Pb2ZrNbO6 in I4mm by LAK => heat of formation -2.54 eV atom⁻¹
Ti5WC3 in Cm by PW91 (remark: doubtful: it includes the strain energy of another functional's geometry) => heat of formation -0.60 eV atom⁻¹
Sn4Ge9Si3 in P3m1 by DFT (PBEsol) => heat of formation 0.07 eV atom⁻¹
RbHClF in Ima2 by DFT (PBEsol) => heat of formation -1.84 eV atom⁻¹